Simulation summary

| compound | space group | system | functional | result | lab value |
|---|---|---|---|---|---|
| SnSSe | P-3m1, #164 | +1% (0001) biaxial strain | WC | calculated smallest direct gap 0.824 eV | - |
| anti-CdCl2-type Cs2O | - | +2% (0001) biaxial strain, out-of-plane dimension fixed | HSE06 | calculated band gap 1.78 eV | unstrained Cs2O (R-3m): band gap 2.0 eV |